DFT results

According to r2SCAN, an O atom (bonded to 2 In and 1 Ga; 3.58 Å from the defect) at interstitial H (charge +1; as a hydroxyl; nearest metals In at 2.6 Å, In at 2.6 Å, In at 2.9 Å, Ga at 3.1 Å and In at 3.1 Å) in reduced-density amorphous InGaZnO4 (ρ = 5.24 g cm⁻³) (remark: not checked against measurements; a learned potential made the glass; without the cell's charged background, about 0.2 eV higher per unit of positive charge; with the core hole its sign may differ) has an initial-state O 1s binding energy relative to the average for oxygen in the defect-free film of 0.04 eV and an initial-state O 1s core-level binding energy shift relative to the same atom in the defect-free structure of 0.04 eV. According to r2SCAN, an O atom (bonded to 2 In and 1 Ga; to 3 In and 1 Ga without the defect; 2.47 Å from the defect) at an O vacancy holding one H (charge +1; as H on metal; the missing O was bonded to 2 In and 1 Ga; nearest metals In at 2.1 Å, In at 2.4 Å, Zn at 2.6 Å, Ga at 2.7 Å and Zn at 3.1 Å) in a-InGaZnO (In:Ga:Zn = 2:1:1) (remark: not checked against measurements; a learned potential made the glass; without the cell's charged background, about 0.2 eV higher per unit of positive charge; with the core hole its sign may differ) has an initial-state O 1s binding energy relative to the average for oxygen in the defect-free film of -0.19 eV and an initial-state O 1s core-level binding energy shift relative to the same atom in the defect-free structure of 0.10 eV.